Calculated properties

Crystal  Case  Functional  Remark  Result
uncovered InP(110)  band of the P-Si stretch of Si bonded to three C and P (one mode per cell) at the reacting site after the step SiMe3(NMe2) → SiMe3* + NMe2*, 1.5 nm² cell  r2SCAN+rVV10  the product may have lower forms  average length of the stretching bonds 2.270 Å; Cartesian interatomic force constant along the bond 8.1 eV/Å²
pristine CoSi2(111) terminated by a complete Si–Co–Si triple layer  Cl atom (in Cl2MoO; bonded to Mo) of reacted MoOCl4 (split into Cl2MoO (on Co and Si), Cl (on Si) and Cl (on Co and Si)), coverage 0.91 per nm²  r2SCAN ΔSCF on r2SCAN+rVV10 geometries  its lab check passed, but had no case like this; other products may be lower  Cl 2p3/2 core-level binding energy (CLBE, Fermi-level reference, aligned to one measured peak) 197.73 eV